DFT results

## O vacancy near the interface, SiO2 on Si3N4, layer: amorphous SiO2, distance from interface 2: 5.2 Å, bonded atoms: 2 Si
HISS results
remark: one site in one model; shallow levels aren't counted
stable charge state at the a-Si3N4 VBM: 2 e
stable charge state with the Fermi level at the conduction band minimum of a-Si3N4: 0.00 e